Computed values

r2SCAN meta-GGA predicts that Ir2Ta5V (P-4m2) has a shear modulus G of 133 GPa, a modulus of elasticity in tension of 341 GPa, a Poisson's ratio of 0.28, a crystallographic density Dx of 16.9 g/cm3, a bulk modulus of 257 GPa and an A^U of 0.46.
r²SCAN+rVV10 predicts that RaAl2Se4 (I422) has a Bader partial charge averaged over Ra sites of 1.56 e, a Bader partial charge averaged over Al sites of 2.23 e and a Bader partial charge averaged over Se sites of -1.51 e.
r²SCAN+U+rVV10 predicts that I6MnZr (P-31c) has an electron occupation of the 3d subshell per manganese atom of 5.3, a centroid of the occupied Mn 3d PDOS (E_VBM = 0) of -3.72 eV, an electron occupation of the 4d subshell per zirconium atom of 2.6, an electron occupation of the 5p subshell per iodine atom of 5.3 and a centroid of the occupied I 5p PDOS (E_VBM = 0) of -1.74 eV.
r2SCAN meta-GGA gives Ba2Cu3Ge4In (P-4m2) a real part of the dielectric function at 633 nm of 3.5 and an ε2 at 633 nm of 14.
r2SCAN meta-GGA predicts that BaPdZnAl (R3m) has a ρ × λ (worst axis) of 45.9 ×10⁻¹⁶ Ω m².
r2SCAN meta-GGA gives AlInMg2 (P4/mmm) an imaginary dielectric function ε2 (interband only) at 3 eV of 6.2 and an imaginary dielectric function ε2 (interband only) at 5 eV of 1.3.
r²SCAN+SOC gives Hf2In3Ti (Cmmm) a MAE per unit volume of 0.27 MJ/m³ and a magneto-crystalline anisotropy energy E_MCA of 0.21 meV per magnetic atom.
r2SCAN meta-GGA gives CdCsF4K (I4mm) an energy offset between the first and second valence bands of 0.01 eV.
r2SCAN meta-GGA predicts that F6HHgRb2 (C2/m) has an electron effective mass me* along the b direction of 37 mₑ and an effective electron mass at 9° to the ab-plane normal of 37 mₑ.
r2SCAN meta-GGA gives Sr2PN3 (Cmce) an energy offset between the first and second valence bands of 0.03 eV.
r2SCAN meta-GGA gives Pd4Sb3Sr2Zn (P-4m2) an imaginary dielectric function ε2 (interband only) at 3 eV of 6.3 and an imaginary dielectric function ε2 (interband only) at 5 eV of 6.3.
r2SCAN meta-GGA gives Sn4Sr3Zn2 (C2/m) a ρ × λ (worst axis) of 133 ×10⁻¹⁶ Ω m².